According to r2SCAN, La4AgAu3 (space group Pmm2) has a cell volume per atom of 28.0 Å^3/atom.

According to r2SCAN, Cu₂Ni₇Y₃ (space group R3̄m) (remark: metallic, and in good metals electrons carry most of the heat) has a ratio of bulk to shear moduli (K/G) of 2.65, a longitudinal sound velocity of 5.19 km/s, a transverse wave speed c_T of 2.60 km/s, a mean acoustic wave velocity of 2.92 km/s, a θ_Debye of 358 K and a glass limit of κ_lat of 0.98 W/m·K.

According to r²SCAN shifted to the HSE06 gap, CaRh2O4 (space group Fd-3m) has a long-wavelength index of refraction of 2.34, an ion-clamped dielectric constant of 5.46, an index of refraction at 589 nm of 2.45, an Abbe coefficient of 15, a lowest photon energy with direct absorption coefficient α_dir ≥ 1 μm⁻¹ of 3.42 eV and a calculated offset of the absorption onset above the band gap of 0.30 eV.

At the r2SCAN level, AlPtScLi (space group F4̄3m) shows a density of electronic states at ε_F of 0.72 per eV per atom.

According to r2SCAN, Au₂Hf₄CN (space group P3̄m1) has a G of 73.5 GPa, a tensile modulus of 194 GPa, a Poisson's ratio ν of 0.32, a density of 14.6 g/cc, a bulk modulus of elasticity of 179 GPa and an elastic anisotropy (universal index) of 0.34.

According to r2SCAN, Ba10LaBi9O30 (space group P-1) has a cell volume per atom of 16.7 Å^3/atom.

According to r2SCAN, Al₄AuPdY₂ (space group Amm2) has a closest Pd–Al contact distance of 2.59 angstrom, a closest Au–Al contact distance of 2.63 angstrom, a closest Y–Pd contact distance of 2.90 angstrom and a closest Y–Au contact distance of 2.93 angstrom.

According to r2SCAN, Zn₂Pd₂CaBa (space group P3̄m1) has a width of the hyperbolic region of 0.00 eV and a mean ε2 over 800–2500 nm (interband only, no Drude term) of 27.